Simulation summary

| compound | space group | case | functional | remark | result |
|---|---|---|---|---|---|
| tetragonal BeZnGeSiAs4 | I-4 | - | rSCAN | doubtful: it includes the strain energy of another functional's geometry | E_f -0.25 eV/atom |
| MnRuNiAl | F-43m | +1.5% uniaxial strain along [001] | r2SCAN+rVV10 | - | mean atomic volume 12.6 Å³ per atom |
| triclinic TlHTe | P-1 | - | SevenNet-l3i5+D3(BJ) (machine-learned potential) | - | mean atomic volume 28.8 Å³ per atom |
| PbZn3Te4 | P-43m | - | BLYP | - | E_f -0.45 eV/atom |
| trigonal HfV3Si2C2 | P3m1 | - | r2SCAN meta-GGA | - | E_f -0.62 eV/atom |
| NaZn2AlS4 | I-42m | - | DFT (PBEsol) | - | stiffness matrix element C33 70.15 GPa; stiffness matrix element C44 29.56 GPa; Voigt-Reuss-Hill Poisson ratio ν_VRH 0.351; vL (polycrystal) 5.401 km s⁻¹; transverse sound velocity vt of the polycrystalline aggregate 2.588 km s⁻¹; elastic Debye temperature θD 315.0 K |
| Ti2CoIn | F-43m | - | TASK | doubtful | net magnetization 0.51 μ_B/atom |
| TiVCSi | P-3m1 | - | rVV10 | - | near-Fermi-level density of states (DOS, window half-width ≈ 0.2 eV) 0.454 states/eV per atom |